First-principles data

1. Er3AlN (Pm-3m): r²SCAN ρ_calc 8.74 g cm⁻³, energy above the lowest-energy combination of other phases -62 meV per atom, density of states at the Fermi level 0.37 per eV per atom
2. Ba2UO2(PO4)2 (C2/m): HSE06 calculated electronic band gap 4.25 eV
3. MgCdSe2 (P-4m2), (112) surface: r²SCAN ionization energy 6.28 eV
4. CuHg2GaTe4 (I-42m): r²SCAN heat of formation -0.26 eV atom⁻¹
5. GdHgCd2 (Cmcm), (010) surface: r²SCAN work function Φ 3.91 eV
6. shortite Na2Ca2(CO3)3: r2SCAN+rVV10 ρ_calc 2.69 g cm⁻³, energy above the lowest-energy combination of other phases -10 meV per atom, cohesive energy Ec 5.73 eV atom⁻¹; vs observed: density 2.621 g/cm³ (shortite)
7. TiGa31Sb24As8 (P1): r2SCAN+rVV10 heat of formation -0.24 eV atom⁻¹
8. Mg2CdZnS4 (I-42m): r²SCAN G 23 GPa, Young's modulus E 61 GPa
9. Ca23Hf4GeO32 (Cm): r²SCAN ρ_calc 4.24 g cm⁻³, energy above the lowest-energy combination of other phases 47 meV per atom, cohesive energy Ec 6.07 eV atom⁻¹
10. (131)-oriented La3Mg2Ag3In surface (Amm2): r²SCAN γ_surf 0.86 J/m^2
11. PdAuPb (Cmcm), (130) surface: the study of adsorption in HSE06 (starting from r2SCAN's structures) ΔE_C* (HSE06) 4.644 eV, CH3 adsorption energy (HSE06) 1.28 eV, HSE06 adsorption energy difference E_ads(C) − E_ads(CH3) 3.36 eV
12. NaGe3P3 (Pmc21): r²SCAN high-frequency dielectric constant ε∞ (r2SCAN) 8.45